| Formula | Space group | Method | Result |
|---|---|---|---|
| La8RuSn2 | C2/m | r²SCAN | absorption of a small sphere in water (400 to 700 nm) 14 μm²/μm³; absorption of a small sphere in water (700 to 1350 nm) 5.0 μm²/μm³ |
| CrCaF5 | C2/c | r2SCAN+U | shear modulus 35.6 GPa; Young's modulus 93.2 GPa; Poisson ratio 0.31; density 3.14 g/cm³; hydrostatic bulk modulus 80.7 GPa; universal anisotropy index 4.9 |
| FeMnVTi | P4mm | r²SCAN | mean Bader charge (Ti) 1.14 e; mean Bader charge (V) 0.70 e; mean Bader charge (Mn) -0.84 e; mean Bader charge (Fe) -1.00 e |
| ScMg2Cu | Cmcm | r²SCAN | energy of formation -0.11 eV/atom |
| KLu3F10 | P63mc | HSE06 | calculated least direct gap 9.32 eV; calculated band gap with spin-orbit coupling 9.24 eV; calculated least direct gap with spin-orbit coupling 9.24 eV |
| CaZrP2O8 | C2/m | r²SCAN | field gradient Vzz (Ca) -4.13 ×10²¹ V/m²; field gradient's asymmetry (Ca) 0.74; quadrupole coupling size (Ca) 4.07 MHz; highest NQR line (Ca) 0.821 MHz; field gradient Vzz (Zr) -9.39 ×10²¹ V/m²; field gradient's asymmetry (Zr) 0.40 |
| Ir2V4CN | P-3m1 | r²SCAN | plasma frequency 4.79 eV; rms Fermi velocity 4.37 ×10⁵ m/s; resistivity times mean free path 9.95 ×10⁻¹⁶ Ω m²; lowest plasma frequency 3.47 eV; highest plasma frequency 5.33 eV; resistivity times mean free path along best axis 8.16 ×10⁻¹⁶ Ω m² |
| Sn7Cu2La3 | Cmmm | r²SCAN | states at the Fermi level per eV per atom of its element (La 5d) 0.50; states at the Fermi level per eV per atom of its element (La 4f) 0.14; states at the Fermi level per eV per atom of its element (Cu 3d) 0.098; states at the Fermi level per eV per atom of its element (Sn 5s) 0.064; states at the Fermi level per eV per atom of its element (Sn 5p) 0.31 |